With r²SCAN+rVV10, we obtain for the band of the O-H stretch of hydrogen-bonded OH bonded to Si (one mode per cell) at the reacting site after the step O-H* + SiMe3Cl → O-SiMe2Cl* + CH4 on a-SiO2 (4.1 OH/nm²) (1.5 nm² cell) (remark: such values missed their lab check in r2SCAN+rVV10; one small patch, and a learned potential made the glass; the product may have lower forms; rough for a hydrogen-bonded group) an anharmonic wavenumber (Morse estimate) of 3358 cm-1.